Task: estimate the r2SCAN+rVV10 result for a substrate-free ultrathin film of anatase-type TiO2 (parent space group I41/amd, (101) orientation, 4 cation layers) (2×1 cell, with 1 × (O replaced by 2 F) on each face per 39 Å² cell) (remark: not checked against measurements; these methods wrongly put other TiO2 phases below rutile).
Answer: energy relative to the bulk rutile (P42/mnm) phase and free HF and H2O at 0 K 56.6 meV per cation and energy of the crystal that it was cut from relative to the bulk rutile (P42/mnm) phase -4.3 meV per cation